First-principles data

DD-PBE0 on HSE06 geometries run on α-Al2O3, Zr_{Al}–Zr_{Al} pair, charge +1, spin 1/2, about D3 symmetry, nucleus: Al with 6 O at 1.84 to 1.97 Å, 3.27 Å from the atom with the most spin, mean of 6 alike (remark: the isotropic part lacks core polarization) finished: isotropic ²⁷Al HFCC = 0.69 MHz, ²⁷Al anisotropic hyperfine constant b (A∥ = a + 2b) = 0.30 MHz
DD-PBE0 on HSE06 geometries run on AlN, Sc_{Al}–Hf_{Al} pair, charge -1, spin 1, about Cs symmetry, nucleus: Al with 4 N at 1.80 to 1.91 Å, 3.2 Å from the atom with the most spin, mean of 2 alike (remark: the isotropic part lacks core polarization) finished: isotropic ²⁷Al HFCC = 13.3 MHz, ²⁷Al anisotropic hyperfine constant b (A∥ = a + 2b) = 0.77 MHz